DFT results

Within vdW-DF-C09, a (100) slab of orthorhombic PW (11.4 Å film) is found to have an electronic density of states near the Fermi level (within about 0.2 eV) of 0.458 states/eV per atom. A (001) slab of monoclinic N5Ti3Zr2 (C2/m) (4.9 Å film) was studied in DFT (PBE), where its electronic density of states near the Fermi level (within about 0.2 eV) equals 0.411 states/eV per atom. The (110) surface of TiMoN (I41md) (5.9 Å film) was studied in DFT (PBEsol), where its electronic density of states near the Fermi level (within about 0.2 eV) equals 0.956 states/eV per atom. Within DFT (PBE), the (100) surface of FeNiB2 (Pmn21) (9.2 Å film) (remark: doubtful) is found to have an electronic density of states near the Fermi level (within about 0.2 eV) of 0.416 states/eV per atom. Within DFT-LDA, a (010) slab of orthorhombic SiTi (Cmmm) (4.1 Å film) is found to have an electronic density of states near the Fermi level (within about 0.2 eV) of 0.540 states/eV per atom. A (101) slab of CuAu-type BiNa (11.3 Å film) was studied in r2SCAN+rVV10 (remark: doubtful), where its electronic density of states near the Fermi level (within about 0.2 eV) equals 0.502 states/eV per atom. Within DFT-LDA, a (100) slab of orthorhombic PtSi (11.2 Å film) (remark: doubtful: the k-mesh, or the interpolation on it, may be too coarse) is found to have an electronic density of states near the Fermi level (within about 0.2 eV) of 0.283 states/eV per atom. PdNiSi2 (P21/m) was studied in DFT (PBE), where its electronic density of states near the Fermi level (within about 0.2 eV) equals 0.312 states/eV per atom. Within DFT (PBE), a (100) slab of monoclinic GeSi3Ti2 (C2) (8.5 Å film) is found to have an electronic density of states near the Fermi level (within about 0.2 eV) of 0.486 states/eV per atom. Within DFT-LDA, beta-AlNi is found to have an electronic density of states near the Fermi level (within about 0.2 eV) of 0.418 states/eV per atom. The (001) surface of PbBi (Fm-3m) (16.0 Å film) was studied in DFT-LDA, where its electronic density of states near the Fermi level (within about 0.2 eV) equals 0.738 states/eV per atom. Within optB88-vdW, a (010) slab of orthorhombic CuHf2Ni (Amm2) (9.7 Å film) is found to have an electronic density of states near the Fermi level (within about 0.2 eV) of 0.953 states/eV per atom. A (11-20) slab of rhombohedral Cd2SSe (R-3m) (6.0 Å film) was studied in DFT-LDA (remark: doubtful), where its electronic density of states near the Fermi level (within about 0.2 eV) equals 0.398 states/eV per atom. The (010) surface of WGeSi (Cmcm) (12.1 Å film) was studied in r2SCAN meta-GGA, where its electronic density of states near the Fermi level (within about 0.2 eV) equals 0.408 states/eV per atom. Within DFT-LDA, a (110) slab of tetragonal Al2NbRuTi (I4mm) (4.3 Å film) is found to have an electronic density of states near the Fermi level (within about 0.2 eV) of 0.588 states/eV per atom. A (10-10) slab of hexagonal Ni2P (15.1 Å film) was studied in r2SCAN meta-GGA, where its electronic density of states near the Fermi level (within about 0.2 eV) equals 0.543 states/eV per atom. Within DFT (PBEsol), a (11-20) slab of hexagonal CoCu (P-6m2) (4.9 Å film) is found to have an electronic density of states near the Fermi level (within about 0.2 eV) of 1.100 states/eV per atom, a spin polarization near the Fermi level of -69.96 % and a highest spin moment of any atom of 1.791 μB. Within DFT (PBEsol), a (0001) slab of trigonal Rh3Si2 (P-3m1) (20.2 Å film) is found to have an electronic density of states near the Fermi level (within about 0.2 eV) of 0.406 states/eV per atom. Within DFT (PBE), the (11-20) surface of AlB2-type VB2 (P6/mmm) (7.5 Å film) is found to have an electronic density of states near the Fermi level (within about 0.2 eV) of 0.360 states/eV per atom. orthorhombic IrO4Ti (Cmmm) was studied in r2SCAN meta-GGA, where its electronic density of states near the Fermi level (within about 0.2 eV) equals 0.372 states/eV per atom. A (101) slab of tetragonal MnSi2 (I4/mcm) (7.2 Å film) was studied in r2SCAN meta-GGA (remark: doubtful), where its electronic density of states near the Fermi level (within about 0.2 eV) equals 0.610 states/eV per atom. A (010) slab of orthorhombic AsCoCuGa (Pmn2_1) (11.5 Å film) was studied in DFT (PBE), where its electronic density of states near the Fermi level (within about 0.2 eV) equals 0.617 states/eV per atom. LuNi2B2C (I4/mmm) was studied in DFT (PBE), where its electronic density of states near the Fermi level (within about 0.2 eV) equals 0.496 states/eV per atom. Within DFT (PBEsol), a (110) slab of monoclinic AgAl3Cu2 (P2/m) (4.8 Å film) (remark: doubtful) is found to have an electronic density of states near the Fermi level (within about 0.2 eV) of 0.260 states/eV per atom. A film, in (001) orientation, of Au (about 10 Å thick, with Pt for the outermost Au) was studied in DFT-LDA (remark: doubtful), where its electronic density of states near the Fermi level (within about 0.2 eV) equals 0.977 states/eV per atom. Within RPBE, a film, in (11-20) orientation, of NTa (about 7 Å thick, with W for the outermost Ta) is found to have an electronic density of states near the Fermi level (within about 0.2 eV) of 0.520 states/eV per atom. Within DFT (PBE), tetragonal CInNZr (P4/mmm) is found to have an electronic density of states near the Fermi level (within about 0.2 eV) of 0.208 states/eV per atom and a mean carrier speed at the Fermi energy of 7.311 10⁵ m/s. A film, in (100) orientation, of CoGeIrSi (about 14 Å thick (on the ordered crystal's own axes), with Pd for the outermost Ge) was studied in DFT (PBE), where its electronic density of states near the Fermi level (within about 0.2 eV) equals 0.573 states/eV per atom, its spin polarization near the Fermi level equals -30.90 % and its highest spin moment of any atom equals 1.140 μB. The (110) surface of ScVGe4 (F222) (8.8 Å film) was studied in DFT-LDA, where its electronic density of states near the Fermi level (within about 0.2 eV) equals 0.723 states/eV per atom. Within DFT-LDA, a film, in (10-10) orientation, of STi (about 8 Å thick, with Te for the outermost S) is found to have an electronic density of states near the Fermi level (within about 0.2 eV) of 1.434 states/eV per atom and a highest spin moment of any atom of 0.000 μB. A (10-10) slab of trigonal PtSn2Zn (P-3m1) (7.6 Å film) was studied in DFT (PBE), where its electronic density of states near the Fermi level (within about 0.2 eV) equals 0.612 states/eV per atom. A film, in (11-20) orientation, of CoPt (about 8 Å thick ({110} on the underlying cubic axes), with Fe for the outermost Co) was studied in DFT-LDA, where its electronic density of states near the Fermi level (within about 0.2 eV) equals 1.198 states/eV per atom, its spin polarization near the Fermi level equals -55.16 % and its highest spin moment of any atom equals 3.004 μB.